Simulation summary

Calculations on HfNiSi3 [P2/m] with HSE06 hybrid DFT yield a density of states within about 0.2 eV of the Fermi level of 0.144 states/eV per atom.

Calculations on Ti3S2Te4 [P3m1] with vdW-DF-cx yield a density of states within about 0.2 eV of the Fermi level of 0.456 states/eV per atom.

Calculations on In₃BN₄ [P6̄m2] with DFT (PBEsol) yield a density of states within about 0.2 eV of the Fermi level of 0.232 states/eV per atom.

Calculations on BaRu2Ge2 [Fddd] (at 1.5 GPa) with r2SCAN meta-GGA yield a density of states within about 0.2 eV of the Fermi level of 0.267 states/eV per atom.

Calculations on NbAu [P4/mmm] with WC yield a density of states within about 0.2 eV of the Fermi level of 0.862 states/eV per atom and a mean Fermi velocity of 5.248 10⁵ m/s.

With vdW-DF-cx, we obtain for HfVSb [I4/mmm] (+0.5% equibiaxial strain in (110)) a density of states within about 0.2 eV of the Fermi level of 0.576 states/eV per atom.

Calculations on niobium tetrafluoride [I4/mmm] (+2% equibiaxial strain in (001)) with HISS yield a density of states within about 0.2 eV of the Fermi level of 0.292 states/eV per atom.

With AM05, we obtain for RuNi₄Al₅ [P3m1] (pressure: 2 GPa) a density of states within about 0.2 eV of the Fermi level of 0.668 states/eV per atom.

With optB88-vdW, we obtain for Hg₂Sn₂STe₃ [Pmmm] a density of states within about 0.2 eV of the Fermi level of 0.380 states/eV per atom.

Calculations on V₆CrGe [Pm3̄] (uniaxial [001] strain of +1.2%) with DFT (PBEsol) yield a density of states within about 0.2 eV of the Fermi level of 0.848 states/eV per atom, an energy relative to the unstrained cell of 1.578 meV/atom and a uniaxial stress, positive in tension of 3.336 GPa.

With r2SCAN meta-GGA, we obtain for PtCu₃ [Pm3̄m] (uniaxial strain ∥ [110]: +3%, transverse dimensions constant) a density of states within about 0.2 eV of the Fermi level of 0.409 states/eV per atom, an energy relative to the unstrained cell of 8.944 meV/atom and a uniaxial stress, positive in tension of 7.402 GPa.

Calculations on gamma-CuTi-type TiAg (uniaxial [110] strain of -0.8%) with HSE06 hybrid DFT yield a density of states within about 0.2 eV of the Fermi level of 0.283 states/eV per atom, an energy relative to the unstrained cell of 0.241 meV/atom and a uniaxial stress, positive in tension of -0.565 GPa.